{"compound": "carborundum", "space_group": "#186", "system": "Si recoil, polytype 4H, site: one of the inequivalent positions, coordination: 4 C, cell: 192 atoms at 0 K, recoil direction: [-0.2 -0.8 1 0.35], angle to bonded-neighbor direction: 54°, impact parameter: 0.7 Å to Si lying 4.3 Å ahead", "method": "r2SCAN molecular dynamics", "remark": "not checked against measurements; from the kinematics of one head-on collision with a free atom", "minimum incident Xe ion energy to transfer the threshold displacement energy (any surviving defect) [eV]": 111, "minimum electron kinetic energy to reach the recoil threshold for any residual lattice damage [keV]": 540}
{"compound": "elemental silicon", "space_group": "#227", "system": "Si recoil, PKA coordinated by 4 Si, 144-atom supercell, 0 K, recoil direction [-1 -0.52 -0.09], 43° from the direction to a bonded neighbor, impact parameter 1.2 Å with the Si atom 3.7 Å ahead", "method": "r2SCAN molecular dynamics", "remark": "not checked against measurements; may be too low, as the damage wasn't relaxed; from the kinematics of one head-on collision with a free atom", "minimum incident Xe ion energy to transfer the threshold displacement energy (any surviving defect) [eV]": 58.9, "minimum electron kinetic energy to reach the recoil threshold for any residual lattice damage [keV]": 331}
{"compound": "gallium monoarsenide", "space_group": "#216", "system": "As recoil, PKA bonded to 4 Ga, 144-atom supercell, T = 0 K, recoil about 3° off [-1-1-1] and 3° from the direction to a bonded neighbor, impact parameter 0.1 Å with the Ga atom 2.5 Å ahead", "method": "r2SCAN molecular dynamics", "remark": "not checked against measurements; from the kinematics of one head-on collision with a free atom", "minimum incident Xe ion energy to transfer the threshold displacement energy (any surviving defect) [eV]": 11.2, "minimum electron kinetic energy to reach the recoil threshold for any residual lattice damage [keV]": 279}
{"compound": "SiGe", "space_group": "#216", "system": "Si recoil, PKA coordinated by 4 Ge, 144-atom supercell, 0 K, recoil direction [-1 -0.72 0.65], 11° from the direction to a bonded neighbor, impact parameter 0.5 Å with the Ge atom 2.4 Å ahead", "method": "r2SCAN molecular dynamics", "remark": "not checked against measurements; from the kinematics of one head-on collision with a free atom", "minimum incident Xe ion energy to transfer the threshold displacement energy (any surviving defect) [eV]": 33.9, "minimum electron kinetic energy to reach the recoil threshold for any residual lattice damage [keV]": 209}
{"compound": "magnesium monoxide", "space_group": "#225", "system": "Mg recoil, PKA coordinated by 6 O, 184-atom supercell, 0 K, recoil direction [0.39 -0.47 -1], 32° from the direction to a bonded neighbor, impact parameter 1.1 Å with the O atom 1.8 Å ahead", "method": "r2SCAN molecular dynamics", "remark": "this method missed its lab check in oxides; from the kinematics of one head-on collision with a free atom", "minimum incident Xe ion energy to transfer the threshold displacement energy (any surviving defect) [eV]": 112, "minimum electron kinetic energy to reach the recoil threshold for any residual lattice damage [keV]": 453}
{"compound": "Al2O3", "system": "recoiling O atom, corundum structure, bonded to 4 Al, 190-atom cell at 0 K, kicked along [1 -0.64 -0.36 -0.5], 54° from pointing at a bonded neighbour, on a line that passes 0.7 Å from the O atom 2.6 Å ahead", "method": "r2SCAN molecular dynamics", "remark": "this method missed its lab check in oxides; from the kinematics of one head-on collision with a free atom", "minimum incident Xe ion energy to transfer the threshold displacement energy (any surviving defect) [eV]": 80.3, "minimum electron kinetic energy to reach the recoil threshold for any residual lattice damage [keV]": 191}
{"compound": "trisilicon tetranitride", "system": "Si recoil, β-Si3N4 lattice, 182 atoms, T = 0 K, primary knock-on atom with 4 bonds to N, launched along [0.23 0.03 -0.26 1] at 60° to the vector to a bonded neighbour, aimed to miss the N atom 3.4 Å ahead by 1.2 Å", "method": "r2SCAN molecular dynamics", "remark": "not checked against measurements; from the kinematics of one head-on collision with a free atom", "minimum incident Xe ion energy to transfer the threshold displacement energy (any surviving defect) [eV]": 58.9, "minimum electron kinetic energy to reach the recoil threshold for any residual lattice damage [keV]": 331}
{"compound": "silicon(IV) oxide", "system": "Si recoil, α-quartz structure, bonded to 4 O, 180-atom cell at 0 K, kicked about 3° off the line of one of its bonds, away from that neighbour, 66° from pointing at a bonded neighbour, 68° from the c axis, on a line that passes 1.4 Å from the Si atom 4.7 Å ahead", "method": "r2SCAN molecular dynamics", "remark": "this method missed its lab check in oxides; from the kinematics of one head-on collision with a free atom", "minimum incident Xe ion energy to transfer the threshold displacement energy (any surviving defect) [eV]": 64.4, "minimum electron kinetic energy to reach the recoil threshold for any residual lattice damage [keV]": 355}
{"compound": "tungsten(IV) sulfide", "system": "S recoil, 2H polytype, bonded to 3 W, 150-atom cell at 0 K, at r2SCAN+rVV10's lattice, kicked about 3° off the line of one of its bonds, away from that neighbour, 98° from pointing at a bonded neighbour, 133° from the c axis, on a line that passes 0.3 Å from the S atom 4.8 Å ahead", "method": "r2SCAN molecular dynamics", "remark": "not checked against measurements; from the kinematics of one head-on collision with a free atom", "minimum incident Xe ion energy to transfer the threshold displacement energy (any surviving defect) [eV]": 15.1, "minimum electron kinetic energy to reach the recoil threshold for any residual lattice damage [keV]": 124}